First-principles data

| Compound | Symmetry | Case | Theory | Result |
|---|---|---|---|---|
| Gd6 Ni1 Te2 | P6̄2m | - | r2SCAN+rVV10 | ΔE_f -0.81 eV per atom |
| orthorhombic silicon diarsenide | Pbam | electron transport | r2SCAN+SOC | Seebeck coefficient at 900 K and a carrier concentration of 1e+18 cm⁻³ -673 μV/K; Seebeck coefficient at 900 K and a carrier concentration of 1e+19 cm⁻³ -481 μV/K; Seebeck coefficient at 900 K and a carrier concentration of 1e+20 cm⁻³ -292 μV/K; Seebeck coefficient at 900 K and a carrier concentration of 1e+21 cm⁻³ -136 μV/K |